| crystal | space group | theory | remark | result |
|---|---|---|---|---|
| Sr2Mn2Co4Ni4Be3Si3As4 | I4/mmm | r2SCAN meta-GGA | - | maximum local moment m_max 3.68 Bohr magnetons; Js 0.00 T; absolute DOS spin polarization at EF 0.00 %; energetic preference for ferromagnetism over the lowest-lying alternative ordering -467 meV per magnetic atom |
| CaLa3Mg5 | P4/nmm | r2SCAN meta-GGA | the magnetic order is undecided | maximum local moment m_max 0.16 Bohr magnetons; Js 0.01 T; absolute DOS spin polarization at EF 1 %; energetic preference for ferromagnetism over the lowest-lying alternative ordering -1 meV per magnetic atom |
| rhenium manganese germanide (ReMnGe2) | P21, no. 4 | r2SCAN meta-GGA | the magnetic order is undecided | maximum local moment m_max 3.33 Bohr magnetons; Js 0.00 T; absolute DOS spin polarization at EF 0.00 %; energetic preference for ferromagnetism over the lowest-lying alternative ordering -3 meV per magnetic atom |
| Ba4Mn6BiSbAs6 | Immm, no. 71 | r2SCAN meta-GGA | - | maximum local moment m_max 4.01 Bohr magnetons; Js 0.00 T; absolute DOS spin polarization at EF 0.00 %; energetic preference for ferromagnetism over the lowest-lying alternative ordering -396 meV per magnetic atom |
| hafnium niobium oxide (Hf2NbO6) | P21/c, no. 14 | HSE06 hybrid DFT | - | maximum local moment m_max 0.42 Bohr magnetons; Js 0.00 T; energetic preference for ferromagnetism over the lowest-lying alternative ordering -15 meV per magnetic atom |
| BiSb2S5 | R-3m, no. 166 | r2SCAN+rVV10 | the magnetic order is undecided | maximum local moment m_max 0.07 Bohr magnetons; Js 0.01 T; absolute DOS spin polarization at EF 5 %; energetic preference for ferromagnetism over the lowest-lying alternative ordering 1 meV per magnetic atom |
| MnCuZnP2 | P21/c | r2SCAN+rVV10 | - | maximum local moment m_max 2.29 Bohr magnetons; Js 0.00 T; absolute DOS spin polarization at EF 0.00 %; energetic preference for ferromagnetism over the lowest-lying alternative ordering -29 meV per magnetic atom |
| titanium vanadium molybdenum telluride (Ti2VMoTe5) | P21/m, no. 11 | r2SCAN+rVV10 | - | maximum local moment m_max 2.39 Bohr magnetons; Js 0.00 T; absolute DOS spin polarization at EF 0.00 %; energetic preference for ferromagnetism over the lowest-lying alternative ordering -54 meV per magnetic atom |